First-principles data

Crystal & Space group & System & Functional & Remark & Result \\
\hline
ordered ZrSe0.5Te1.5 & - & 2D sheet & r2SCAN meta-GGA & - & lattice constant a 7.921 Å; height between the outermost atoms 3.604 Å \\
monoclinic Li2CrCl4 & C2/c, no. 15 & - & DD-RSH-CAM & not the ground state; doubtful & theoretical widest gap near the Fermi level 6.473 eV \\